Relaxed structures from a DFT study of these cases:
- a Si vacancy with added H near the interface of amorphous SiO2 on amorphous InGaZnO4
- a Si vacancy near the interface of amorphous SiO2 on amorphous InGaZnO4

They can include metastable forms and reference structures, such as a clean host or a free molecule. Learned potentials proposed many of the starting structures, and made any amorphous part.

A periodic cell (Ga20HIn20O150Si34Zn20, charge +2, net moment 1 μB), relaxed in r2SCAN:
245
Lattice="11 0 0 0 11 0 0 0 26.3236" pbc="T T T"
O 4.771 10.324 0.033
Si 9.327 10.121 0.075
O 7.634 10.005 0.165
O 9.784 0.585 0.435
O 6.74 1.93 0.438
Zn 0.467 5.827 0.539
O 1.565 7.517 0.5
Zn 8.859 2.179 0.591
O 4.651 3.779 0.576
Ga 6.29 0.188 0.725
O 2.169 2.554 0.719
O 2.123 10.462 0.821
In 5.408 5.833 0.895
O 9.565 6.068 0.969
O 6.648 7.503 1.121
O 10.021 9.07 1.133
In 8.636 7.612 1.863
Ga 0.923 8.774 1.867
Zn 3.023 3.918 1.964
O 9.07 3.311 2.138
In 1.915 1.057 2.184
O 1.092 4.796 2.169
O 6.048 10.825 2.492
O 4.316 5.464 2.67
Zn 4.621 9.426 2.69
Ga 10.711 3.681 2.823
O 2.722 8.502 2.823
O 10.971 7.552 3.083
O 5.997 2.902 3.17
O 0.722 10.285 3.157
O 0.473 2.085 3.309
O 3.155 2.578 3.444
Zn 7.859 2.58 3.402
O 3.516 10.981 3.351
O 8.153 8.585 3.638
Zn 3.677 7.037 3.733
Ga 5.57 4.576 3.778
Zn 0.835 5.982 3.835
Zn 7.456 10.355 3.806
O 7.029 5.697 3.897
In 5.045 1.263 4.025
Ga 2.256 9.875 4.131
O 8.545 0.935 4.163
O 5.131 8.285 4.272
O 10.373 4.627 4.451
In 10.624 0.668 4.599
Zn 6.852 7.476 4.829
In 9.955 8.258 4.769
O 2.411 6.203 4.952
Ga 2.524 2.229 5.152
O 6.252 10.96 5.282
O 1.687 0.593 5.426
O 4.796 4.637 5.449
In 8.418 4.995 5.35
O 7.31 3.229 5.578
O 2.603 9.087 5.714
O 10.079 10.018 5.767
O 4.199 1.864 5.936
O 8.615 7.001 5.86
Zn 5.095 9.419 5.94
O 0.203 7.177 6.131
O 10.126 1.945 6.238
O 1.842 3.606 6.223
Zn 10.872 3.74 6.217
In 7.938 1.269 6.29
Ga 3.157 4.984 6.257
Ga 1.948 7.561 6.484
Ga 5.671 3.572 6.75
O 6.213 8.031 6.934
O 9.489 4.826 7.291
In 2.046 10.561 7.273
O 3.154 6.464 7.411
Ga 9.963 6.721 7.46
O 4.25 10.203 7.543
O 6.173 1.906 7.569
Ga 4.559 1.029 7.699
O 6.582 4.95 7.721
Zn 9.889 9.991 7.688
O 3.989 3.987 7.834
O 7.891 10.707 7.865
Zn 5.333 6.555 7.985
Ga 7.443 8.85 8.029
Zn 10.5 1.783 8.227
O 1.654 8.678 8.211
O 9.187 8.231 8.28
O 0.316 0.041 8.419
O 2.799 1.323 8.384
O 8.615 2.23 8.374
Ga 2.493 3.143 8.505
Ga 7.995 4.008 8.577
O 0.663 3.319 8.828
O 0.351 6.251 8.751
Ga 7.101 1.2 9.223
In 2.263 7.017 9.388
O 4.429 7.577 9.448
O 5.164 0.674 9.64
Ga 10.773 4.759 9.605
In 4.759 9.605 9.671
O 6.81 8.908 9.775
O 6.848 3.091 9.899
O 8.931 4.968 9.906
Zn 0.879 9.639 9.9
O 3.288 3.168 10.322
Zn 5.138 3.875 10.252
O 2.845 10.136 10.693
In 3.096 1.159 10.825
O 6.091 5.677 10.761
O 3.202 5.833 10.832
O 10.274 10.239 10.82
O 7.707 0.512 10.888
O 1.316 8.061 11.116
In 8.35 9.464 11.054
Ga 7.882 5.774 11.225
Ga 4.721 6.794 11.224
O 0.456 4.976 11.333
O 9.733 2.459 11.374
Zn 2.308 4.309 11.556
Ga 10.522 0.83 11.734
O 8.749 7.332 11.716
In 7.72 2.457 11.781
O 1.228 1.552 11.879
O 4.713 8.567 11.957
O 5.617 2.735 12.183
In 0.253 6.861 12.416
Zn 10.4 3.847 12.536
O 7.787 4.544 12.645
In 2.612 8.971 12.627
O 3.581 1.274 12.974
O 4.63 5.857 13.259
O 7.396 9.263 13.29
Ga 5.57 9.529 13.302
O 9.84 10.985 13.341
O 5.943 0.358 13.388
Si 5.068 1.741 13.396
O 2.483 4.215 13.49
O 2.197 6.919 13.481
O 10.189 5.526 13.639
Zn 8.556 7.764 13.649
In 6.001 4.355 13.66
O 10.419 8.37 13.676
O 1.343 10.21 13.732
In 1.804 2.027 13.896
Zn 7.883 0.106 13.998
O 8.181 2.022 13.99
Si 3.121 5.661 13.969
O 10.794 2.755 14.108
Si 10.813 9.886 14.101
O 4.09 9.306 14.404
O 5.241 2.727 14.662
Si 9.407 2.545 14.931
Si 9.643 5.422 15.146
O 8.441 6.584 15.202
O 8.922 4.015 15.473
O 3.412 5.662 15.562
O 10.354 10.043 15.666
O 2.185 1.865 15.841
H 7.765 6.693 15.939
Si 4.128 9.689 16.003
O 5.396 10.688 16.12
O 9.734 1.581 16.185
O 10.837 5.687 16.17
O 7.891 10.832 16.326
Si 9.511 0.038 16.614
O 2.802 10.383 16.571
O 4.513 8.373 16.84
O 6.549 6.76 16.939
Si 2.466 0.916 17.083
O 4.405 3.78 17.096
Si 3.47 5.087 17.075
Si 6.505 0.226 17.158
O 6.285 1.814 17.358
O 1.948 4.826 17.571
Si 0.463 5.476 17.64
Si 5.264 7.34 17.815
Si 4.923 2.514 17.949
O 3.755 1.402 17.962
O 1.213 0.882 18.099
O 4.214 6.143 18.069
O 9.859 10.765 18.15
O 7.464 4.567 18.154
O 0.53 6.971 18.248
O 7.488 5.731 18.35
O 10.472 4.541 18.51
O 6.483 10.491 18.59
Si 10.905 0.686 19.009
O 5.853 8.025 19.165
O 10.075 2.049 19.267
O 5.327 3.026 19.433
O 2.579 8.095 19.509
Si 1.141 7.368 19.682
Si 10.311 3.549 19.786
Si 5.902 9.555 19.783
O 4.359 9.891 20.144
O 0.302 0.008 20.402
O 3.116 4.002 20.413
O 1.343 6.014 20.522
O 0.166 8.386 20.466
O 0.647 3.512 20.671
Si 4.689 3.814 20.685
O 9.072 4.071 20.707
O 5.3 5.312 20.835
Si 3.343 8.798 20.761
Si 1.771 4.571 21.082
O 6.718 9.753 21.151
Si 0.634 9.71 21.294
O 4.092 7.636 21.619
O 2.219 9.569 21.628
O 4.928 2.988 22.046
Si 5.043 6.39 22.024
Si 8.802 3.951 22.306
O 6.508 6.946 22.368
O 7.509 3.034 22.563
O 1.922 4.729 22.672
O 10.865 9.809 22.687
Si 6.769 10.343 22.693
O 6.075 0.803 22.799
O 8.927 8.032 22.825
Si 6.086 2.395 23.005
O 10.155 3.411 22.998
O 8.544 5.407 23.027
O 8.355 10.598 22.97
Si 7.864 6.89 23.209
O 4.375 5.582 23.286
Si 9.452 9.485 23.362
O 6.134 9.339 23.766
Si 2.926 5.088 23.875
O 5.746 2.811 24.536
Si 10.579 3.451 24.57
O 2.37 6.384 24.688
O 0.754 2.372 24.812
O 2.982 3.734 24.779
O 7.576 6.945 24.813
O 9.685 9.486 24.951
O 3.003 0.956 25.131
O 10.914 4.949 25.148
O 2.835 9.124 25.063
O 9.142 3.189 25.318
Si 2.26 2.405 25.423
In 8.71 5.285 25.622
In 6.194 8.489 25.606
Si 2.76 7.607 25.683
Si 3.163 10.505 25.89
Si 5.946 3.221 26.09
O 4.316 7.31 26.154
O 6.865 4.574 26.259

A periodic cell (Ga20HIn20O150Si34Zn20, charge +2, net moment 1 μB), relaxed in r2SCAN:
245
Lattice="11 0 0 0 11 0 0 0 26.3236" pbc="T T T"
O 4.737 10.333 0.027
Si 9.292 10.108 0.079
O 7.598 9.996 0.167
O 9.755 0.574 0.413
O 6.715 1.936 0.459
Zn 0.435 5.843 0.507
O 1.534 7.535 0.499
Zn 8.845 2.172 0.572
O 4.61 3.778 0.575
Ga 6.264 0.19 0.71
O 2.123 2.551 0.683
O 2.096 10.452 0.801
In 5.368 5.83 0.876
O 9.531 6.086 0.936
O 6.584 7.514 1.133
O 9.984 9.074 1.153
In 8.58 7.612 1.834
Zn 3.01 3.912 1.927
Ga 0.917 8.784 1.863
In 1.92 1.055 2.15
O 9.079 3.347 2.082
O 1.103 4.813 2.131
O 6.044 10.829 2.48
O 4.315 5.477 2.676
Zn 4.62 9.428 2.684
Ga 10.715 3.703 2.781
O 2.723 8.509 2.837
O 0.002 7.542 3.07
O 0.721 10.286 3.142
O 5.996 2.949 3.155
O 0.479 2.106 3.264
Zn 7.857 2.639 3.345
O 3.518 10.979 3.332
O 3.166 2.554 3.371
O 8.151 8.593 3.615
Zn 3.699 7.052 3.721
Ga 5.577 4.612 3.789
Zn 0.882 5.975 3.802
Zn 7.494 10.386 3.766
O 7.04 5.736 3.894
In 5.053 1.281 3.969
O 8.543 0.996 4.088
Ga 2.255 9.9 4.139
O 5.138 8.31 4.285
O 10.369 4.666 4.397
In 10.613 0.694 4.533
In 9.977 8.262 4.721
Zn 6.872 7.509 4.809
O 2.435 6.225 4.962
Ga 2.51 2.22 5.082
O 6.293 0.006 5.242
In 8.444 5.035 5.335
O 1.67 0.58 5.386
O 4.814 4.683 5.47
O 7.33 3.284 5.552
O 2.607 9.121 5.739
O 9.958 10.059 5.652
O 4.184 1.855 5.86
O 8.661 7.034 5.865
Zn 5.167 9.476 5.913
O 1.802 3.653 5.997
Zn 10.877 3.741 6.15
In 7.941 1.309 6.229
O 10.134 1.949 6.194
O 0.251 7.286 6.151
Ga 3.141 4.927 6.274
Ga 2.029 7.533 6.415
Ga 5.71 3.626 6.753
O 6.271 8.061 6.914
O 9.553 4.861 7.268
In 2.049 10.588 7.27
O 3.221 6.472 7.408
Ga 10.022 6.751 7.441
O 6.188 1.95 7.518
Zn 9.824 10.1 7.546
O 4.327 10.24 7.515
Ga 4.554 1.093 7.617
O 6.621 4.991 7.71
O 3.926 3.927 7.784
O 7.864 10.713 7.825
Zn 5.338 6.582 7.857
Ga 7.526 8.833 8.014
Zn 10.545 1.823 8.2
O 2.815 1.282 8.33
O 8.646 2.255 8.304
O 9.289 8.284 8.274
O 1.746 8.742 8.318
O 0.269 0.035 8.356
Ga 8.043 4.038 8.568
Ga 2.601 3.054 8.719
O 0.758 3.323 8.807
O 0.42 6.312 8.757
Ga 7.142 1.27 9.179
In 2.352 7.025 9.403
O 4.484 7.728 9.386
O 5.182 0.787 9.58
Ga 10.887 4.773 9.566
In 4.975 9.727 9.556
Zn 0.555 9.396 9.698
O 6.894 8.848 9.773
O 6.95 3.104 9.9
O 9.056 4.922 9.887
O 3.41 3.089 10.458
Zn 5.298 3.847 10.568
O 6.257 5.655 10.719
O 3.431 5.795 10.728
O 7.706 0.493 10.809
O 10.323 10.164 10.872
Ga 4.936 6.856 10.971
In 8.378 9.482 11.093
Ga 8.028 5.703 11.243
O 1.487 8.131 11.153
In 3.586 1.15 11.254
O 0.599 4.995 11.285
O 9.923 2.31 11.382
Zn 2.458 4.398 11.595
O 4.124 10.12 11.598
O 8.915 7.268 11.685
Ga 10.754 0.715 11.83
In 7.851 2.394 11.78
O 1.525 1.249 12.006
O 5.705 2.545 12.127
In 0.237 6.897 12.37
Zn 10.516 3.804 12.461
O 4.957 7.875 12.481
O 7.95 4.423 12.592
In 2.763 8.758 12.83
O 7.389 9.297 13.081
Ga 5.484 9.681 13.055
O 3.784 1.458 13.389
H 4.985 6.643 13.396
O 9.956 10.874 13.386
O 2.625 4.126 13.506
O 2.316 6.749 13.454
O 6.061 0.413 13.618
Si 5.334 1.895 13.582
O 10.455 5.41 13.632
Zn 8.426 7.732 13.614
O 4.832 5.701 13.771
O 10.335 8.233 13.768
O 8.337 1.915 13.92
O 1.376 9.913 13.867
Zn 7.953 0.013 14.02
In 1.927 2.061 14.033
O 10.922 2.66 14.03
Si 3.167 5.532 14.13
Si 10.827 9.726 14.195
In 6.792 4.606 14.384
O 4.144 9.398 14.397
O 5.696 2.942 14.737
O 8.207 6.24 14.813
Si 9.552 2.434 14.857
Si 9.63 5.411 15.016
O 9.014 3.917 15.326
O 3.12 5.599 15.721
O 10.288 9.924 15.735
O 2.111 2.04 16.023
Si 4.062 9.748 15.991
O 9.848 1.505 16.139
O 10.607 5.823 16.213
O 5.38 10.628 16.258
O 7.879 10.887 16.374
O 2.746 10.522 16.485
Si 9.507 0.002 16.647
O 6.139 6.79 16.817
O 6.943 4.67 16.86
O 4.191 8.388 16.851
Si 6.492 0.24 17.227
Si 2.423 0.981 17.168
O 4.233 3.765 17.222
Si 3.236 5.03 17.223
O 6.216 1.825 17.409
O 6.875 5.709 17.557
O 1.699 4.778 17.678
Si 0.26 5.549 17.666
Si 4.931 7.388 17.852
Si 4.866 2.515 18.037
O 3.724 1.377 18.073
O 1.192 0.862 18.2
O 3.952 6.149 18.176
O 9.828 10.786 18.195
O 0.474 7.035 18.268
O 10.223 4.664 18.531
O 6.514 10.52 18.669
Si 10.844 0.732 19.059
O 5.669 8.073 19.122
O 10.022 2.113 19.236
O 5.306 3.051 19.497
O 2.538 8.215 19.511
Si 1.12 7.439 19.682
Si 10.166 3.622 19.771
Si 5.842 9.577 19.802
O 4.323 9.984 20.196
O 3.034 3.959 20.423
O 0.18 0.082 20.484
O 1.397 6.1 20.523
O 0.134 8.441 20.478
O 0.524 3.646 20.624
Si 4.613 3.837 20.72
O 8.93 4.06 20.731
O 5.162 5.36 20.844
Si 3.29 8.892 20.791
Si 1.708 4.619 21.059
O 6.669 9.687 21.175
Si 0.568 9.763 21.325
O 4.031 7.714 21.64
O 2.159 9.659 21.65
Si 4.952 6.439 22.035
O 4.864 3.029 22.091
Si 8.72 3.937 22.328
O 6.437 6.944 22.378
O 7.447 3.007 22.622
O 1.849 4.747 22.657
O 10.803 9.801 22.723
Si 6.701 10.326 22.697
O 6 0.789 22.758
O 8.863 8.015 22.831
Si 6.013 2.374 23.019
O 10.099 3.413 22.981
O 8.283 10.578 23.003
O 8.463 5.39 23.069
Si 7.79 6.883 23.221
O 4.29 5.631 23.298
Si 9.386 9.464 23.378
O 6.046 9.345 23.779
Si 2.849 5.101 23.865
Si 10.536 3.443 24.548
O 5.672 2.749 24.562
O 2.287 6.384 24.7
O 0.711 2.361 24.775
O 2.929 3.739 24.756
O 7.51 6.95 24.826
O 2.808 9.122 25.042
O 9.63 9.441 24.966
O 2.963 0.951 25.104
O 10.874 4.936 25.136
O 9.101 3.18 25.299
Si 2.215 2.4 25.39
In 8.67 5.276 25.602
In 6.138 8.491 25.608
Si 2.718 7.611 25.672
Si 3.133 10.505 25.867
Si 5.904 3.209 26.094
O 4.27 7.3 26.137
O 6.818 4.568 26.234

A periodic cell (Ga20HIn20O150Si34Zn20, charge +2, net moment 1 μB), relaxed in r2SCAN:
245
Lattice="11 0 0 0 11 0 0 0 26.3236" pbc="T T T"
O 4.745 10.335 0.04
Si 9.302 10.11 0.074
O 7.608 9.999 0.166
O 9.762 0.578 0.404
O 6.723 1.93 0.443
Zn 0.443 5.832 0.522
O 1.543 7.526 0.505
Zn 8.849 2.177 0.561
O 4.625 3.774 0.567
Ga 6.273 0.188 0.725
O 2.139 2.555 0.705
O 2.103 10.461 0.823
In 5.382 5.833 0.882
O 9.541 6.077 0.949
O 6.613 7.51 1.124
O 9.996 9.076 1.15
Zn 3.018 3.912 1.95
In 8.605 7.61 1.855
Ga 0.917 8.776 1.873
O 9.083 3.307 2.108
O 1.096 4.8 2.149
In 1.931 1.057 2.181
O 6.054 10.822 2.496
O 4.319 5.46 2.672
Zn 4.632 9.416 2.696
Ga 10.722 3.675 2.799
O 2.731 8.497 2.831
O 10.982 7.545 3.081
O 6.012 2.901 3.173
O 0.729 10.273 3.172
O 0.482 2.081 3.299
O 3.17 2.565 3.427
Zn 7.873 2.571 3.368
O 3.527 10.975 3.352
O 8.153 8.575 3.639
Zn 3.693 7.035 3.738
Ga 5.579 4.577 3.774
Zn 0.859 5.978 3.82
Zn 7.474 10.353 3.801
O 7.04 5.698 3.892
In 5.062 1.256 4.022
O 8.559 0.94 4.143
Ga 2.271 9.87 4.141
O 5.144 8.283 4.285
O 10.379 4.632 4.419
In 10.638 0.659 4.589
Zn 6.866 7.47 4.84
In 9.967 8.259 4.758
O 2.422 6.211 4.962
Ga 2.54 2.219 5.141
In 8.432 4.986 5.331
O 6.279 10.959 5.285
O 1.7 0.581 5.43
O 4.814 4.637 5.447
O 7.327 3.222 5.593
O 2.633 9.093 5.732
O 10.029 10.026 5.755
O 4.213 1.847 5.932
O 8.644 6.988 5.857
Zn 5.123 9.418 5.95
O 0.23 7.223 6.142
O 10.153 1.936 6.223
O 1.842 3.614 6.153
Zn 10.893 3.728 6.165
In 7.961 1.254 6.278
Ga 3.165 4.969 6.255
Ga 1.985 7.557 6.491
Ga 5.691 3.576 6.754
O 6.241 8.022 6.94
O 9.533 4.812 7.261
In 2.081 10.563 7.287
O 3.191 6.46 7.418
Ga 9.992 6.712 7.443
O 6.191 1.906 7.588
O 4.294 10.204 7.564
Ga 4.582 1.031 7.702
O 6.619 4.944 7.717
Zn 9.912 9.977 7.679
O 3.984 3.977 7.793
O 7.902 10.698 7.875
Zn 5.349 6.544 7.985
Ga 7.468 8.84 8.039
Zn 10.555 1.776 8.209
O 1.713 8.684 8.249
O 8.662 2.208 8.346
O 9.213 8.213 8.284
O 0.336 0.023 8.415
O 2.838 1.31 8.412
Ga 8.049 3.985 8.529
Ga 2.567 3.125 8.573
O 0.41 6.247 8.729
O 0.734 3.295 8.858
Ga 7.145 1.192 9.212
In 2.313 7.011 9.408
O 4.466 7.593 9.458
Ga 10.856 4.757 9.587
O 5.191 0.679 9.689
In 4.8 9.613 9.691
O 9.008 4.962 9.849
O 6.854 8.884 9.793
O 6.953 3.084 9.903
Zn 0.924 9.609 9.912
O 3.396 3.159 10.363
Zn 5.278 3.834 10.468
O 6.151 5.711 10.701
O 2.879 10.14 10.759
O 7.743 0.488 10.871
In 3.22 1.155 10.921
O 3.287 5.872 10.876
O 10.347 10.201 10.861
Ga 7.929 5.895 11.014
In 8.396 9.472 11.07
Ga 4.808 6.833 11.237
O 1.327 8.009 11.151
O 0.558 4.96 11.322
O 9.866 2.357 11.392
Zn 2.445 4.335 11.572
O 8.78 7.355 11.694
Ga 10.649 0.733 11.836
In 7.847 2.414 11.763
O 1.343 1.503 12.013
O 4.779 8.604 11.98
O 5.831 2.861 12.223
Zn 10.787 3.637 12.484
O 7.896 4.627 12.511
In 0.277 6.808 12.487
In 2.65 8.907 12.641
H 8.758 4.875 12.943
O 3.764 1.495 13.049
O 4.779 5.861 13.294
O 7.396 9.288 13.294
Ga 5.585 9.65 13.327
O 9.878 10.871 13.392
O 6.029 0.482 13.497
Si 5.271 1.959 13.462
O 2.574 4.221 13.502
O 2.274 6.875 13.497
O 10.172 5.342 13.605
Zn 8.41 7.689 13.674
O 10.318 8.214 13.77
O 1.316 9.994 13.801
O 8.345 1.999 13.918
In 1.985 2.084 13.999
Si 3.258 5.653 13.973
Zn 7.94 0.096 14.05
O 10.95 2.696 14.15
In 6.372 4.727 14.126
Si 10.784 9.727 14.176
O 4.089 9.381 14.392
O 5.509 2.958 14.718
O 8.005 6.136 14.788
Si 9.543 2.461 14.921
Si 9.453 5.375 15.086
O 8.996 3.882 15.497
O 3.534 5.636 15.562
O 10.284 9.898 15.73
O 2.257 1.92 15.949
Si 4.087 9.693 16.013
O 9.839 1.466 16.148
O 10.472 5.939 16.182
O 5.378 10.655 16.17
O 7.87 10.869 16.355
O 2.768 10.408 16.575
Si 9.5 10.968 16.648
O 4.375 8.344 16.824
O 6.308 6.646 16.998
Si 3.337 5.085 17.076
Si 6.474 0.233 17.195
Si 2.466 0.914 17.162
O 4.234 3.755 17.201
O 1.737 4.897 17.317
O 6.217 1.819 17.38
Si 0.286 5.6 17.556
O 7.343 4.649 17.802
Si 5.063 7.32 17.859
Si 4.869 2.513 18.016
O 1.185 0.87 18.137
O 3.745 1.353 18.077
O 7.228 5.804 18.122
O 3.956 6.162 18.13
O 0.504 7.053 18.221
O 9.828 10.762 18.195
O 10.367 4.635 18.472
O 6.471 10.49 18.622
Si 10.86 0.721 19.032
O 10.048 2.107 19.21
O 5.692 8.046 19.173
O 5.322 3.049 19.473
O 2.547 8.204 19.503
Si 10.235 3.619 19.733
Si 1.13 7.43 19.654
Si 5.843 9.566 19.801
O 4.326 9.972 20.201
O 0.223 0.067 20.447
O 3.062 3.968 20.404
O 1.385 6.068 20.467
O 0.141 8.423 20.46
O 0.574 3.604 20.616
Si 4.64 3.839 20.7
O 9.003 4.091 20.686
O 5.196 5.359 20.828
Si 3.297 8.873 20.785
Si 1.733 4.612 21.046
O 6.684 9.725 21.162
Si 0.579 9.748 21.305
O 4.028 7.692 21.638
O 2.164 9.634 21.647
Si 4.971 6.433 22.025
O 4.891 3.032 22.07
Si 8.758 3.954 22.285
O 6.449 6.959 22.363
O 7.481 3.019 22.555
O 1.875 4.767 22.641
O 10.807 9.81 22.698
Si 6.716 10.342 22.695
O 6.024 0.807 22.77
O 8.873 8.027 22.819
Si 6.052 2.397 22.998
O 10.122 3.428 22.97
O 8.485 5.403 23.021
O 8.299 10.591 23
Si 7.807 6.887 23.2
O 4.318 5.618 23.289
Si 9.398 9.473 23.37
O 6.064 9.354 23.773
Si 2.871 5.104 23.86
O 5.726 2.8 24.538
Si 10.544 3.456 24.543
O 2.314 6.389 24.694
O 0.717 2.375 24.793
O 2.935 3.741 24.754
O 7.524 6.941 24.806
O 9.643 9.446 24.959
O 2.97 0.957 25.123
O 10.88 4.95 25.132
O 2.811 9.128 25.062
O 9.107 3.192 25.29
Si 2.224 2.408 25.408
In 8.681 5.289 25.604
In 6.158 8.492 25.604
Si 2.73 7.611 25.68
Si 3.139 10.51 25.887
Si 5.926 3.216 26.088
O 4.285 7.305 26.143
O 6.843 4.571 26.262

A periodic cell (Ga20HIn20O150Si34Zn20, charge +2, net moment 1 μB), relaxed in r2SCAN:
245
Lattice="11 0 0 0 11 0 0 0 26.3236" pbc="T T T"
O 4.754 10.32 0.027
Si 9.303 10.087 0.085
O 7.61 9.981 0.16
O 9.76 0.56 0.394
O 6.718 1.911 0.414
Zn 0.447 5.805 0.543
O 1.535 7.507 0.503
Zn 8.847 2.157 0.577
O 4.619 3.761 0.554
Ga 6.275 0.174 0.727
O 2.142 2.541 0.695
O 2.115 10.457 0.814
In 5.381 5.809 0.908
O 9.545 6.054 0.957
O 6.623 7.477 1.141
O 9.988 9.053 1.16
In 8.617 7.576 1.885
Ga 0.907 8.736 1.897
Zn 3.004 3.893 1.962
O 9.06 3.287 2.118
In 1.927 1.037 2.178
O 1.085 4.774 2.16
O 6.053 10.792 2.489
O 4.304 5.428 2.678
Zn 4.628 9.388 2.707
Ga 10.703 3.651 2.808
O 2.712 8.468 2.832
O 10.955 7.507 3.087
O 5.995 2.872 3.151
O 0.723 10.246 3.161
O 0.46 2.048 3.277
O 3.527 10.942 3.347
O 3.155 2.527 3.413
Zn 7.861 2.56 3.406
Zn 3.673 7.007 3.746
O 8.143 8.544 3.654
Ga 5.569 4.54 3.78
Zn 7.47 10.324 3.802
O 7.028 5.666 3.898
Zn 0.836 5.944 3.853
In 5.061 1.225 4.018
O 8.551 0.908 4.141
Ga 2.261 9.854 4.143
O 5.133 8.246 4.277
O 10.357 4.603 4.422
In 10.629 0.634 4.584
In 9.955 8.225 4.777
Zn 6.852 7.434 4.851
O 2.412 6.183 4.967
Ga 2.536 2.189 5.136
O 6.267 10.919 5.277
O 1.697 0.548 5.413
O 4.795 4.593 5.445
In 8.412 4.957 5.356
O 7.316 3.178 5.56
O 2.621 9.059 5.724
O 10.034 9.999 5.753
O 4.209 1.815 5.921
O 8.631 6.961 5.871
Zn 5.113 9.379 5.942
O 1.826 3.592 6.111
O 0.224 7.184 6.144
O 10.146 1.901 6.222
Zn 10.884 3.696 6.176
In 7.957 1.22 6.282
Ga 3.15 4.933 6.261
Ga 1.98 7.527 6.501
Ga 5.666 3.524 6.749
O 6.227 7.974 6.931
O 9.525 4.776 7.254
In 2.074 10.528 7.279
O 3.199 6.429 7.415
Ga 9.995 6.671 7.458
O 6.184 1.857 7.566
O 4.289 10.155 7.554
Ga 4.578 0.982 7.697
O 6.611 4.898 7.689
Zn 9.898 9.951 7.676
O 3.961 3.931 7.792
O 7.893 10.65 7.864
Zn 5.351 6.495 7.999
Ga 7.464 8.787 8.021
Zn 10.542 1.742 8.215
O 1.721 8.641 8.242
O 8.644 2.161 8.341
O 9.216 8.183 8.288
O 2.836 1.263 8.387
O 0.331 10.986 8.405
Ga 8.02 3.94 8.542
Ga 2.567 3.069 8.603
O 0.417 6.194 8.718
O 0.73 3.256 8.829
Ga 7.126 1.136 9.215
In 2.322 6.957 9.406
O 4.477 7.529 9.491
Ga 10.842 4.706 9.578
O 5.189 0.624 9.667
In 4.798 9.557 9.674
O 9 4.912 9.827
O 6.844 8.84 9.771
O 6.905 3.03 9.872
Zn 0.914 9.576 9.89
O 3.37 3.103 10.383
Zn 5.251 3.802 10.491
O 2.903 10.092 10.743
O 6.178 5.645 10.754
O 7.725 0.416 10.883
O 3.283 5.79 10.864
O 10.347 10.174 10.851
In 3.253 1.103 10.966
In 8.419 9.386 11.011
O 1.318 7.976 11.11
Ga 7.977 5.716 11.15
O 9.843 2.328 11.339
O 0.493 4.917 11.32
Ga 4.811 6.746 11.277
Zn 2.342 4.286 11.553
In 7.814 2.377 11.731
O 8.816 7.273 11.678
Ga 10.653 0.74 11.799
O 1.365 1.423 11.976
O 4.75 8.54 12.039
O 5.753 2.655 12.161
In 0.262 6.793 12.448
Zn 10.355 3.797 12.492
O 8.004 4.417 12.502
In 2.634 8.865 12.591
O 3.707 1.397 13.139
O 4.82 5.813 13.256
O 7.396 9.218 13.274
O 2.314 6.859 13.438
Ga 5.579 9.533 13.388
O 9.932 10.869 13.38
Si 5.231 1.865 13.485
O 2.61 4.209 13.484
O 5.96 0.369 13.613
Zn 8.439 7.626 13.633
O 10.355 5.386 13.698
O 10.325 8.214 13.743
O 1.363 9.927 13.83
Zn 7.957 0.03 13.868
O 8.281 1.915 13.931
In 1.906 2.16 13.932
In 6.49 4.611 13.949
Si 3.295 5.641 13.918
O 10.86 2.658 14.041
Si 10.81 9.709 14.159
O 4.133 9.213 14.548
O 5.514 2.934 14.669
O 8.023 6.11 14.761
Si 9.501 2.418 14.883
Si 9.461 5.343 15.043
O 8.982 3.85 15.455
O 3.538 5.701 15.527
O 10.299 9.88 15.72
O 2.157 2.1 15.925
Si 3.994 9.779 16.049
O 9.836 1.454 16.134
O 10.409 5.907 16.23
O 5.388 10.475 16.379
O 7.883 10.822 16.43
O 2.692 10.586 16.468
Si 9.515 10.956 16.63
O 6.134 7.123 16.667
Si 3.373 5.091 17.007
Si 2.403 1.085 17.111
O 4.285 3.779 17.134
O 7.855 7.884 17.162
O 3.909 8.518 17.228
Si 6.521 0.212 17.259
O 6.21 1.792 17.342
O 1.783 4.944 17.324
Si 0.288 5.572 17.54
Si 5.078 7.384 17.861
H 3.161 8.571 17.9
O 3.716 1.423 18.017
Si 4.888 2.535 17.966
O 8.414 7.304 18.027
O 1.177 0.976 18.144
O 4.077 6.149 18.068
O 0.491 7.041 18.212
O 9.88 10.746 18.178
O 10.413 4.601 18.487
O 6.549 10.561 18.739
Si 10.86 0.734 19.03
O 5.767 8.08 19.143
O 10.015 2.089 19.266
O 5.339 3.06 19.425
O 2.528 8.227 19.432
Si 1.106 7.406 19.644
Si 10.245 3.607 19.755
Si 5.879 9.594 19.844
O 4.324 9.942 20.154
O 0.263 0.045 20.423
O 3.088 3.969 20.389
O 1.438 6.07 20.453
O 0.138 8.403 20.457
O 0.597 3.595 20.621
Si 4.669 3.827 20.673
O 9.023 4.111 20.699
O 5.229 5.346 20.814
Si 3.301 8.854 20.768
Si 1.759 4.6 21.042
O 6.662 9.695 21.227
Si 0.574 9.734 21.301
O 4.035 7.652 21.564
O 2.163 9.586 21.63
O 4.917 3.006 22.032
Si 4.988 6.408 22.016
Si 8.766 3.951 22.294
O 6.449 6.962 22.367
O 7.495 3 22.541
O 1.886 4.772 22.631
O 10.799 9.803 22.686
O 6.026 0.797 22.797
O 8.872 8.018 22.821
Si 6.715 10.333 22.755
Si 6.063 2.393 22.997
O 10.129 3.423 22.977
O 8.475 5.395 23.026
O 8.3 10.579 23.033
Si 7.805 6.879 23.215
O 4.32 5.606 23.27
Si 9.401 9.457 23.389
O 6.056 9.337 23.811
Si 2.875 5.094 23.862
O 5.726 2.822 24.521
Si 10.549 3.441 24.553
O 2.939 3.725 24.737
O 2.328 6.383 24.689
O 0.725 2.359 24.782
O 7.525 6.931 24.816
O 9.665 9.422 24.968
O 2.98 0.944 25.107
O 10.889 4.934 25.138
O 2.818 9.111 25.061
O 9.113 3.174 25.297
Si 2.23 2.391 25.403
In 8.681 5.269 25.622
In 6.154 8.471 25.644
Si 2.731 7.599 25.692
Si 3.148 10.499 25.883
Si 5.923 3.208 26.084
O 4.283 7.287 26.163
O 6.842 4.558 26.267
